Simulation summary

At the DFT (r2SCAN) level, Cs2AsP2 [C2/m, monoclinic] (remark: doubtful: the cell and its end members may not have kept one structure) shows an energy relative to the composition-weighted average of Cs2As3 and Cs2P3 in their Fmmm forms of 19.54 meV per atom.